First-principles data

* Ru (P6$_3$/mmc), free-standing [10$\bar{1}$0] nanowire (d = 0.61 nm), periodic cell containing 10 atoms: r²SCAN (remark: magnetic here, unlike the bulk, perhaps spuriously) mean change in bond length after relaxation, relative to the as-cut structure -3.8 %, maximum transverse internuclear separation d$_{max}$ in the wire 5.4 Å
* Si$_{36}$N$_{22}$C$_{28}$H$_{54}$ model of a-SiCN:H at 39 at% H, reaction Si-C + HF → Si-F + H-C of one molecule with one Si-C bond, at one 1.91 Å bond picked as typical, with the attacked Si bonded to 1 N and 3 C, and the leaving C to 4 Si at angles of 99°, 102° and 108° to the bond, at the transition state: r2SCAN+rVV10 (remark: the glass is a bond-switching model) QTAIM charge of the attacked Si center 2.82 e, Bader charge of the leaving carbon -2.45 e, Bader charge of the fluorine from the molecule -0.78 e, Bader charge of the transferred hydrogen 0.37 e